[optB88-vdW] B1 Mg3 N3 (110) surface in P4/mmm, 4.4 Å film: electron affinity χ = 3.4 eV
[PBEsol+D3(BJ)] cesium potassium mercury antimonide Cs2K2HgSb2 in R-3m, (11-20) facet, 15.2 Å film: electron affinity χ = 2.3 eV
[GGA-PBEsol] MgCd3Te4 in Cm, (010) surface, 11.5 Å film: electron affinity χ = 3.8 eV
[HSE] Co1 P1 S1 (010) surface in P21/c, 10.7 Å film: electron affinity χ = 4.5 eV
[r2SCAN+D3(BJ)] Ga2 In6 Se7 Te1 in Cm, 2D form, 2 layers (remark: doubtful): electron affinity χ = 4.2 eV
[r²SCAN] cesium potassium hydride CsK4H5 in C2/m, (110) facet, 11.5 Å film: electron affinity χ = 0.7 eV
[HSEsol] Am1 Cl1 O1 (100) surface in P4/nmm, 9.9 Å film (remark: doubtful): electron affinity χ = 3.2 eV
[r²SCAN] CdAs2 in Pna21, (100) surface, 10.3 Å film: electron affinity χ = 3.5 eV
[HSE12s] Mg5 Se4 Te1 (100) surface in I-4m2, 6.4 Å film: electron affinity χ = 3.1 eV
[GGA-PBEsol] thorium copper phosphide ThCu2P2 in P-3m1, (11-20) facet, 5.9 Å film: electron affinity χ = 3.7 eV
[LDA] zirconium sulfide ZrS2, Se substituting for S in a sheet, 2.08% Se: electron affinity χ = 5.4 eV
[r2SCAN+D4] Cd1 O6 Sr2 Te1 (010) surface in C2/m, 5.7 Å film: electron affinity χ = 4.3 eV
[rVV10] Bi1 Sb5 Se6 Te3 in Cm, 2D form, 1 layer: electron affinity χ = 5.0 eV
[HSE] indium oxide In2O3 in R-3, (11-20) facet, 11.1 Å film: electron affinity χ = 5.3 eV [observed: In2O3 (Ia-3): electron affinity 4.5 eV]
[GGA-PBEsol] wurtzite-derived Mg2SbN3 (110) surface in Cmc21, 10.2 Å film: electron affinity χ = 4.4 eV
[HISS] potassium uranium fluoride KUF6 in R-3, (11-20) facet, 7.7 Å film: electron affinity χ = 4.2 eV
[r2SCAN+D3(BJ)-ATM] As2 Ga3 In2 N3 (010) surface in Cm, 7.2 Å film: electron affinity χ = 4.1 eV
[HSE] Au1 La1 S1 Sr1 Te2 (010) surface in Cmcm, 14.4 Å film: electron affinity χ = 2.7 eV
[HSEsol] hafnium tin selenide Hf2SnSe6, neutral antisite Se on the Sn sublattice in a sheet, 36-atom cell: electron affinity χ = 5.3 eV
[GGA-PBEsol] thortveitite-type Sc2Ge2O7 (110) surface in C2/m, 15.4 Å film: electron affinity χ = 3.3 eV
[rVV10] Te2As2Se in R-3m, sheet, 1 layer: electron affinity χ = 4.4 eV
[LDA] Cd1 In1 Sb1 Se1, (11-20) surface slab, about 9 Å thick (on the ordered crystal's own axes): electron affinity χ = 4.2 eV
[MS0] gold oxide AuO in I41/a, (110) facet, 7.2 Å film: electron affinity χ = 6.1 eV
[r2SCAN+D4] Ba2 O2 S2 Si1 (010) surface in P21/m, 9.1 Å film: electron affinity χ = 2.1 eV
[MGGAC] cesium rubidium oxide CsRbO in R3m, (11-20) facet, 6.2 Å film: electron affinity χ = 1.0 eV
[r²SCAN] K2 Mg2 O7 Si2 (10-10) surface in P-31m, 8.8 Å film: electron affinity χ = 0.5 eV
[vdW-DF-cx] Cd3S2Te in P3m1, (11-20) surface, 8.5 Å film: electron affinity χ = 4.1 eV
[LDA] Ba2SbSnP in P21/m, (010) surface, 9.2 Å film: electron affinity χ = 2.9 eV
[HSE] Al2 As1 In1 P2 (10-10) surface in P63mc, 10.4 Å film: electron affinity χ = 3.7 eV
[r2SCAN+D3(BJ)] Al2 C1 S1 (110) surface in I-42d, 8.9 Å film: electron affinity χ = 3.8 eV
[HLE17] F1 I1 Rb1, (101) surface slab, about 8 Å thick (on the ordered crystal's own axes): electron affinity χ = 3.7 eV
[HISS] In4GaP4As in Imm2, (010) surface, 6.2 Å film: electron affinity χ = 4.6 eV